diamond cubic silicon [Fd-3m]
functional: r2SCAN
effective mass of electrons: 0.28 mₑ
experimental value: electron mass = 1.08 m_e (averaged value)